hexagonal Cd$_{3}$PtGa$_{3}$Ge$_{2}$ [P-62m, hexagonal]
functional: CHGNet 0.3.0 (machine-learned potential)
volume: 20.2 Å³ per atom

CsCrSe2 [R-3m]
functional: DFT-r2SCAN
net magnetization: 0.75 μ_B/atom

orthorhombic VFeIr$_{2}$ [Pmmm, orthorhombic]
functional: SevenNet-0 (machine-learned potential)
enthalpy of formation: -0.35 eV atom⁻¹

tetragonal Pd$_{2}$CuIn [P4/mmm, tetragonal]
functional: DFT-PBEsol
density of states within about 0.2 eV of the Fermi energy: 0.208 states/eV per atom
average Fermi velocity: 6.255 10⁵ m/s